Simulation summary

## SrFeO<sub>6</sub>I (P312), (11-20) surface, 10.4 Å film
HISS results
remark: not the ground state
calculated band gap: 2.75 eV